Computed values

Calculations on a Cd-on-Ga substitution complexed with a S-on-P substitution in zinc-blende GaP [No. 216] (net charge 0 e) with r2SCAN meta-GGA (remark: such values missed their lab check, which had only other elements; one k-point can split like atoms by about 0.3 eV) yield an initial-state contribution to the Ga 2p XPS binding-energy shift from the pristine crystal, averaged over 3 atoms 3.0 Å from the defect centre of 0.46 eV, an initial-state contribution to the P 2p XPS binding-energy shift from the pristine crystal, averaged over 3 atoms 3.1 Å from the defect centre of -0.42 eV, an initial-state contribution to the P 2p XPS binding-energy shift from the pristine crystal, averaged over 2 atoms 4.0 Å from the defect centre of 0.10 eV, an initial-state contribution to the P 2p XPS binding-energy shift from the pristine crystal, averaged over 3 atoms 4.8 Å from the defect centre of 0.10 eV and an initial-state contribution to the Ga 2p XPS binding-energy shift from the pristine crystal, averaged over 3 atoms 4.9 Å from the defect centre of -0.13 eV.

With r2SCAN meta-GGA, we obtain for C on O's site next to interstitial Li in beta-Ga2O3 [C2/m] (charge +1, on the O site with 3 Ga at 1.84 to 1.94 Å) (remark: such values missed their lab check, which had only other elements) an initial-state contribution to the Ga 2p XPS binding-energy shift from the pristine crystal, averaged over 2 atoms 1.6 Å from the defect centre of 0.29 eV, an initial-state contribution to the Ga 2p XPS binding-energy shift from the pristine crystal, averaged over 2 atoms 3.0 Å from the defect centre of 0.63 eV, an initial-state Ga 2p core-level binding energy shift relative to the pristine crystal for an atom 3.2 Å from the defect center of 0.03 eV, an initial-state Ga 2p core-level binding energy shift relative to the pristine crystal for an atom 4.0 Å from the defect center of 0.67 eV, an initial-state ΔE_B(Ga 2p), defective minus perfect crystal, for a single atom 4.1 Å from the defect centre (lower signed value of 2 site types there) of 0.48 eV and an initial-state chemical shift of the gallium 2p binding energy, referenced to the perfect lattice, for the atom with the higher value of 2 distinct kinds lying 4.1 Å from the centre of the defect of 0.70 eV.